At the r2SCAN+D3 level, CuNCl in P-3m1 shows a ρ of 3.38 g/cm^3. According to r2SCAN, K2 O9 Ti4 in C2/m has a ρ of 3.44 g/cm^3, a formation energy with respect to competing phases of 0 meV/atom and a cohesive energy per atom of 6.18 eV per atom. At the r2SCAN level, Al1 B2 Cr3 in Pmmn shows a formation energy of -0.32 eV per atom. At the r2SCAN level, ZnInAlTe4 in I-4 shows an electronic dielectric permittivity ε$_{el}$ (r2SCAN meta-GGA) of 8.16. At the r2SCAN+U level, BaNi3O4 in C2/c shows a magnetic moment of 0.25 μ_B/atom. According to r2SCAN, Ac2 Cu2 O5 in Pbam has a formation energy of -2.39 eV per atom. According to r2SCAN+U, Cl6 Cu1 Mn1 W1 in P3 (remark: the magnetic order is undecided) has a maximum local moment m$_{max}$ of 4.44 Bohr magnetons, a μ_0M_s of 0.11 T and a ferromagnetic stabilization energy relative to the lowest competing magnetic order of -6.5 meV per magnetic atom. According to r2SCAN, TlFeO2 in R32 has a maximum local moment m$_{max}$ of 3.49 Bohr magnetons, a μ_0M_s of 0.00 T and a ferromagnetic stabilization energy relative to the lowest competing magnetic order of -450.3 meV per magnetic atom. At the r2SCAN level, Cl6 Cu2 W1 in P2$_{1}$/c shows a volume per atom of 22.6 Å^3/atom. At the r2SCAN+rVV10 level, Al3 O14 Pb3 Sb1 Si2 in P321 shows a formation energy of -2.53 eV per atom. According to HSEsol, Sr2SnS4 in Ama2 has a theoretical band gap of 3.62 eV. According to r2SCAN, Ba1 Mn2 N2 in I-4m2 has a volume per atom of 15.3 Å^3/atom. According to r2SCAN+rVV10, K2 S4 Sn1 Zr1 in P2/c has a reaction energy for loss of solid sulfur of 1.11 eV per S atom and a first-step mass loss due to S release of 7.7 %. According to r2SCAN, cubic perovskite SrCoO3 in Pm-3m has a ρ of 5.92 g/cm^3, a formation energy with respect to competing phases of 94 meV/atom, a cohesive energy per atom of 4.95 eV per atom and a DOS at E$_{F}$ of 0.54 per eV per atom. As measured, SrCoO3 (Pm-3m) has a density of 5.605 g/cm³ (perovskite, from unit-cell volume). At the r2SCAN+rVV10 level, Mn1 O7 P2 in P2$_{1}$ shows a magnetic moment of 0.00 μ_B/atom. At the HSE06 level, Mg1 Mo1 O6 Se1 in P2$_{1}$ shows a theoretical band gap of 4.61 eV. According to r2SCAN+U+rVV10, Cl4 Cr1 Na2 in P2$_{1}$/c has a ρ of 2.59 g/cm^3 and a formation energy with respect to competing phases of 3 meV/atom. According to r2SCAN+U, Al1 O4 V2 in I4$_{1}$/amd has a ρ of 4.53 g/cm^3, a formation energy with respect to competing phases of -51 meV/atom and a DOS at E$_{F}$ of 0.12 per eV per atom. According to r2SCAN, In3 Mg2 in P4/m has a ρ of 5.58 g/cm^3, a cohesive energy per atom of 2.23 eV per atom and a DOS at E$_{F}$ of 0.362 per eV per atom. At the r2SCAN level, Mg4Ir4SiC in C2 (no spin) shows a bulk modulus K of 134 GPa. At the PBE level, Ce1 N1 Si2 V2 in P4/mmm shows a shear modulus of elasticity of 107.6 GPa and a modulus of elasticity in tension of 265 GPa. At the PBE level, Mn1 O6 Ta2 in R3 shows a theoretical band gap of 1.70 eV. At the r2SCAN+U level, AlGeMoO6 in Cmmm shows a volume per atom of 9.7 Å^3/atom. According to PBE, B1 Br1 Ca2 N2 in R-3m has a magnetic moment of 0.00 μ_B/atom. According to PBE, NdRu2B2 in Fddd (no spin) has a formation energy of -0.50 eV per atom. According to r2SCAN, F1 O1 Tl1 in Pbcm has a magnetic moment of 0.00 μ_B/atom. According to r2SCAN, B2 C1 Y1 in Pbam has a volume per atom of 10.8 Å^3/atom. According to PBE, Mn(SO4)(OH) in C2/c has a magnetic moment of 0.00 μ_B/atom. At the r2SCAN+rVV10 level, C28 Cl6 O1 P10 in P3 shows a formation energy of -0.20 eV per atom. According to r2SCAN, K4 Na2 O6 Te1 in P2$_{1}$/c has a ρ of 3.54 g/cm^3, a formation energy with respect to competing phases of -27 meV/atom and a cohesive energy per atom of 3.51 eV per atom. At the r2SCAN+rVV10 level, Co1 Ta8 Te1 in P4/nmm shows a maximum local moment m$_{max}$ of 1.63 Bohr magnetons, a μ_0M_s of 0.07 T, an absolute value of the spin polarization at E$_{F}$ of 7 % and a ferromagnetic stabilization energy relative to the lowest competing magnetic order of 0.0 meV per magnetic atom. At the r2SCAN+U level, Ca4 Mn3 O9 in Imm2 shows a formation energy of -2.62 eV per atom.